Computed values

r²SCAN gives a (100) film of cobalt digermanide (thickness: approx. 7 Å) a vacuum work function of 4.75 eV.
r²SCAN+SOC predicts that the (100) surface of SrCuIn3 (I4mm) (9.0 Å film) has a vacuum work function of 3.65 eV.
r²SCAN+SOC predicts that the (100) surface of NbMo (P4/nmm) (9.0 Å film) has a vacuum work function of 4.43 eV.
rev-vdW-DF2 predicts that the (100) surface of HfGeTe (P4/nmm) (5.8 Å film) has a vacuum work function of 4.51 eV.
rev-vdW-DF2 gives a (110) film of ScZr<sub>4</sub>N<sub>5</sub> (~10 Å thick ({210} of the parent cubic lattice), outermost N replaced by C) a vacuum work function of 3.39 eV.
WC gives Sb on the Se site (Sb<sub>Se</sub>) (site 1 of 2) in a sheet of Ge<sub>4</sub>SSe<sub>2</sub>Te (1 out of 8) (remark: doubtful) a vacuum work function of 4.31 eV.
EV93 gives the (0 1 0) face of Ba<sub>2</sub>Cu<sub>2</sub>BiS<sub>5</sub> (C2/m, #12) (d<sub>slab</sub> = 8.1 Å) a vacuum work function of 4.06 eV.
r²SCAN+SOC predicts that the (110) surface of CuSnSb (F-43m) (9.1 Å film) has a vacuum work function of 4.55 eV.